First-principles data

formula; space group; theory; absolute c-axis piezoelectric strain coefficient d33 [pC/N]
Li₂CdTiO₄; I-42m, No. 121; r2SCAN, for one domain at 0 K; 0.0